Computed values

SnO, free-standing 2D crystal, +3% uniaxial strain along a shortest lattice vector, other dimensions held | HSE06@PBE | theoretical band-gap energy: 3.93 eV
GeCSe4 in Cc, +2.25% shear strain between [100] and [010] | HSE06@PBE | theoretical band-gap energy: 1.99 eV
BaCa₂PAs in P4mm, tetragonal, +1.6% biaxial strain in the (100) plane | r2SCAN | theoretical band-gap energy: 1.98 eV
MoFeCdAl₉ in P6̄m2, hexagonal | PBE+rVV10L | theoretical band-gap energy: 0.00 eV
Hg₃Zn₅Se₈ in Pm, monoclinic, +2% biaxial strain in the (001) plane, other dimensions held | LDA | theoretical band-gap energy: 0.00 eV
Pb₂TiSnO₆ in P4mm, tetragonal | PBE | theoretical band-gap energy: 2.38 eV
ZrSnSSe3 in P3m1 | HSE06 | theoretical band-gap energy: 0.98 eV
Be₂Si in Fm3̄m, cubic, +0.5% biaxial strain in the (001) plane | PBEsol | theoretical band-gap energy: 0.00 eV
SnSrHf2O6 in P4/mmm, at 3 GPa | HSE06@PBE | theoretical band-gap energy: 4.24 eV
GeSi₇ in Amm2, orthorhombic | vdW-DF-C09 | theoretical band-gap energy: 0.43 eV
BaSrF₄ in R3̄m, rhombohedral | HSE06@PBE | theoretical band-gap energy: 8.57 eV
CSi₃ in P4̄m2, tetragonal, +2.25% shear strain between [100] and [001] | r2SCAN | theoretical band-gap energy: 0.00 eV
Al₂PAs in P4̄m2, tetragonal | GW (G0W0 from PBE) | theoretical band-gap energy: 2.11 eV
Ga₅AlAs₆ in P3m1, trigonal, -1.6% uniaxial strain along [1-100] | HSE06@PBE | theoretical band-gap energy: 0.95 eV
MgCuPI in Pmm2, orthorhombic | PBE | theoretical band-gap energy: 0.00 eV
Se₅S in P1, triclinic, +1% uniaxial strain along [001] | HSE06@PBE | theoretical band-gap energy: 1.74 eV
L21 Ni₂MnSi | r2SCAN | theoretical band-gap energy: 0.00 eV
4H-SiC | GW (G0W0 from PBE) | theoretical band-gap energy: 3.12 eV [experiment: band gap 3.3 eV (4H, approximate)]
Ta₂WMoS₈ in Cm, monoclinic, +1.6% biaxial strain in the (001) plane | r2SCAN | theoretical band-gap energy: 0.00 eV
SiC2 in P-3m1, +0.5% biaxial strain in the (0001) plane | r2SCAN | theoretical band-gap energy: 0.60 eV
HgMg₃S₂Se₂ in P3m1, trigonal, -2% biaxial strain in the (11-20) plane | HSE06@PBE | theoretical band-gap energy: 2.06 eV
Ga₂S₂Se in Imm2, orthorhombic, +2.4% biaxial strain in the (100) plane, other dimensions held | GW (G0W0 from PBE) | theoretical band-gap energy: 1.55 eV
wurtzite LiCl, +4.5% shear strain between [0001] and [11-20] | GW (G0W0 from PBE) | theoretical band-gap energy: 8.87 eV [experiment: unstrained LiCl (NaCl structure, Fm-3m): band gap 9.4 eV]
Ag₃Bi₂SbS₆ in P3̄m1, trigonal | PBE | theoretical band-gap energy: 0.24 eV